Task: estimate the HISS result for a (11-20)-oriented Hf₂ZrNbN₄ surface in P-6m2 (7.7 Å slab).
Answer: calculated bandgap energy 0.00 eV

Q: What does mBEEF give for V₅Cr in Cmmm?
A: The electronic DOS in a window of about ±0.4 eV centered on the Fermi energy is 1.347 states/eV per atom.

Task: estimate the DFT (r2SCAN) result for a neutral Sb-on-Bi antisite (site 2 of 4) in Bi4Sb2Se3Te6 in P3m1 (45-atom cell, from the pure elements) (remark: doubtful: it includes the strain energy of another functional's geometry).
Answer: E_form 0.33 eV

Task: estimate the DFT (LDA) result for Mg2MnCdS2Te2 in Cm.
Answer: max. atomic spin moment ms 4.448 Bohr magnetons

Task: estimate the r2SCAN+rVV10 result for cobalt substituting for palladium in YScPd in Pnma (site fraction 1/8).
Answer: electronic DOS in a window of about ±0.4 eV centered on the Fermi energy 1.030 states/eV per atom

Task: estimate the DFT (LDA) result for cobalt substituting for platinum in PtAl₅ in I4/mcm (site fraction 1/4) (remark: doubtful: it includes the strain energy of another functional's geometry).
Answer: substitutional energy 0.94 eV

Task: estimate the EAM (force field) result for Ti2Co7 in Fmmm.
Answer: min. optical phonon freq. at Γ (imag. as negative) 59.90 1/cm

Task: estimate the hybrid DFT (HSE06) result for the (10-10) surface of Ba2Ag3In6 in P-62m (7.4 Å film).
Answer: electron work function 2.94 eV

Task: estimate the rMS-RPBEl result for Mg₁₂PdIn₃ in P4/mmm.
Answer: electronic DOS in a window of about ±0.4 eV centered on the Fermi energy 0.404 states/eV per atom

Q: What does DFT (r2SCAN) give for Ba₂Mg₂ScBi₄ in C2/m?
A: The electronic DOS in a window of about ±0.2 eV centered on the Fermi energy is 0.220 states/eV per atom.

Q: What does MS-PBEl give for silicon substituting for gallium (12-fold site) in ScPt₂Ga₇ in Fmmm (site fraction 1/21) (remark: doubtful: it includes the strain energy of another functional's geometry)?
A: The substitutional energy is 0.76 eV.

Q: What does hybrid DFT (HSE06) give for the (101) surface of Sr4IrAu in P4/mmm (12.7 Å film)?
A: The calculated bandgap energy is 0.00 eV.

Q: What does DFT (r2SCAN) give for a (100) film of TiMo2Al2 (about 10 Å thick (on the ordered crystal's own axes), with Co for the outermost Al)?
A: The net magnetization is 0.35 μ_B/atom.

Task: estimate the r2SCAN+SOC result for a neutral vacancy on the phosphorus sublattice (next to 2 Mo, 1 Nb and 3 Ta) in TaNbMoP₃ in Cm (relative to the pure elements, supercell of 36 atoms) (remark: doubtful: it includes the strain energy of another functional's geometry).
Answer: E_form 4.14 eV

Q: What does hybrid DFT (HSE06) give for a (110)-cut slab of ScRu₂Bi (around 9 angstroms thick, outermost ruthenium swapped out for iron)?
A: The electron work function is 3.61 eV.

Q: What does HSE06+D3 give for SiAsS in P-1?
A: The calculated minimum direct band gap is 2.664 eV and the mh* (harmonic average over directions) is 1.117 m_e.

Task: estimate the hybrid DFT (HSE06) result for a neutral vacancy on the potassium sublattice in K₂VBr₆ in Fm-3m (supercell size: 36 atoms).
Answer: net spin magnetic moment per cell 3.159 Bohr magnetons and max. atomic spin moment ms 1.113 Bohr magnetons

Task: estimate the DFT (r2SCAN) result for a (110)-oriented MnFe₃CoNi surface in P4mm (5.2 Å slab).
Answer: net magnetization 2.53 μ_B/atom

Q: What does SevenNet-0 (machine-learned potential) give for MgYHgTl in F-43m?
A: The isotropic shear modulus μ (Hill approximation) is 9.39 GPa, the Hill Young's modulus EH is 26.54 GPa, the single-crystal elastic constant C11 is 59.05 GPa, the single-crystal elastic constant C12 is 47.15 GPa, the single-crystal elastic constant C44 is 12.74 GPa and the Hill-averaged Poisson ratio is 0.413.

Q: What does rVV10 give for tellurium substituting for selenium (site 2 of 2) in Ti₃S₄Se₂ in P3m1 (site fraction 1/8)?
A: The substitutional energy is 0.63 eV.

Task: estimate the vdW-DF result for fergusonite LuNbO₄.
Answer: calculated widest gap in the density of states around EF 3.564 eV and calculated energy gap between occupied and unoccupied states 3.564 eV

Task: estimate the DFT-PBEsol result for a neutral Ga-on-Fe antisite (site 3 of 3) in Fe3Co4Ga in P4/mmm (32-atom cell, from the pure elements).
Answer: E_form -0.47 eV

Task: estimate the r2SCAN+SOC result for a neutral nitrogen self-interstitial in Hf₈CN₇ in P2/m (relative to the pure elements, supercell of 32 atoms) (remark: doubtful: it includes the strain energy of another functional's geometry).
Answer: E_form 2.39 eV

Q: What does PET-MAD-S 1.6 (machine-learned potential) give for Au₄Cu₂Zn₃ in C2/m?
A: The min. optical phonon freq. at Γ (imag. as negative) is 47.02 1/cm.